Crystal	Case	Method	Remark	Result
Ga2O3 with an amorphous structure	Ga atom (neighbours O at 1.86, 1.88, 1.91, 1.94 and 2.07 Å; nearest metal Ga at 2.80 Å; 2.57 Å from the defect) at interstitial H (charge +1; as a hydroxyl; nearest metals Ga at 2.5 Å, Ga at 2.6 Å, Ga at 2.6 Å, Ga at 3.2 Å and Ga at 3.3 Å)	HSE06 on r2SCAN geometries	such values missed their lab check; a learned potential made the glass	quadrupole coupling C_Q of ⁷¹Ga -23.7 MHz; field-gradient asymmetry η 0.57
amorphous InGaZnO_x (In/Ga/Zn molar ratio 2/2/1)	Ga atom (bonded to 5 O at 1.84 to 2.13 Å), pristine, quenched model 5	LAK on r2SCAN geometries	such values missed their lab check; a learned potential made the glass	quadrupole coupling C_Q of ⁷¹Ga 8.3 MHz
amorphous InGaZnO_x (In/Ga/Zn molar ratio 2/1/1)	Ga atom (bonded to 4 O; 3.94 Å from the defect) at an O vacancy holding one H (charge +1; as H on metal; the missing O was bonded to 3 In and 1 Ga; nearest metals In at 2.0 Å, Ga at 2.0 Å, In at 2.7 Å, In at 3.3 Å and Ga at 3.6 Å)	r²SCAN	such values missed their lab check; a learned potential made the glass	quadrupole coupling C_Q of ⁷¹Ga 12.7 MHz; field-gradient asymmetry η 0.56
melt-quenched amorphous InGaZnO4 (quench rate 270 K/ps)	Ga atom (bonded to 4 O; 3.04 Å from the defect) at an O vacancy holding one H (charge -1; as H on metal; the missing O was bonded to 2 In and 1 Ga; nearest metals In at 1.8 Å, Ga at 2.1 Å, In at 2.4 Å, In at 3.5 Å and Ga at 3.5 Å)	r²SCAN	such values missed their lab check; a learned potential made the glass; it may ionize in a larger cell; metals trap two of the electrons, and in HSE06 such forms are almost never as stable as charge +1; the sign means little, as η is near 1	quadrupole coupling C_Q of ⁷¹Ga -15.1 MHz; field-gradient asymmetry η 0.92
amorphous InGaZnO_x (In/Ga/Zn molar ratio 5/1/6)	Ga atom (bonded to 4 O at 1.82 to 1.89 Å), pristine, quenched model 4	HSE06 on r2SCAN geometries	such values missed their lab check; a learned potential made the glass	quadrupole coupling C_Q of ⁷¹Ga 9.4 MHz
amorphous indium gallium oxide with an atomic In:Ga ratio of 1:1	Ga atom (bonded to 6 O; 3.68 Å from the defect) at interstitial H (charge -1; as a hydroxyl; nearest metals In at 2.4 Å, In at 2.5 Å, Ga at 2.8 Å, In at 2.9 Å and In at 3.0 Å)	HSE06 on r2SCAN geometries	such values missed their lab check; a learned potential made the glass; it may ionize in a larger cell; metals trap two of the electrons, and in HSE06 such forms are almost never as stable as charge +1; includes a lasting rearrangement of the glass	quadrupole coupling C_Q of ⁷¹Ga 13.0 MHz
amorphous In-Ga-Zn oxide (In:Ga:Zn = 1:3:2)	Ga atom (bonded to 4 O; 3.62 Å from the defect) at interstitial H (charge +1; as a hydroxyl; nearest metals Ga at 2.3 Å, Zn at 2.7 Å, In at 2.7 Å, Ga at 2.9 Å and In at 2.9 Å)	r²SCAN	such values missed their lab check; a learned potential made the glass; the sign means little, as η is near 1	quadrupole coupling C_Q of ⁷¹Ga 14.4 MHz; field-gradient asymmetry η 0.91
amorphous InGaZnO_x (In/Ga/Zn molar ratio 10/1/1)	Ga atom (bonded to 4 O; to 5 O without the defect; 3.60 Å from the defect) at interstitial H (charge -1; as a hydroxyl; nearest metals Ga at 2.4 Å, In at 2.4 Å, Zn at 2.6 Å, In at 2.8 Å and In at 3.1 Å)	HSE06 on r2SCAN geometries	such values missed their lab check; a learned potential made the glass; metals trap two of the electrons, and in HSE06 such forms are almost never as stable as charge +1; includes a lasting rearrangement of the glass	quadrupole coupling C_Q of ⁷¹Ga 23.1 MHz